First-principles data

TaMo3S8 (tantalum molybdenum sulfide) (Pmm2) (-2.4% uniaxial deformation along [001]) was studied in DFT-r2SCAN, where its density of electronic states g(E) within roughly 0.4 eV on either side of the Fermi level equals 0.216 states/eV per atom.

Sr3CuFe2O6 (strontium copper iron oxide) (P4/mmm) was studied in DFT-r2SCAN, where its density of electronic states g(E) within roughly 0.4 eV on either side of the Fermi level equals 0.222 states/eV per atom, its degree of spin polarisation around EF equals -43.00 % and its max. atomic spin moment ms equals 2.969 Bohr magnetons.

Within DFT-PBE, VTaC2 (vanadium tantalum carbide) (P-6) (pressure: 20 GPa) (remark: doubtful: the average over energy may be far from the value at the Fermi level itself, and can even change the other way) is found to have a density of electronic states g(E) within roughly 0.4 eV on either side of the Fermi level of 0.429 states/eV per atom.

Al4HfZrC5 (aluminum hafnium zirconium carbide) (R3m) (-0.75% equibiaxial strain in (0001)) was studied in DFT-PBEsol, where its density of electronic states g(E) within roughly 0.4 eV on either side of the Fermi level equals 0.168 states/eV per atom, its ΔE vs. the undeformed cell equals 2.000 meV per atom and its average in-plane stress (tensile positive) equals -3.680 GPa.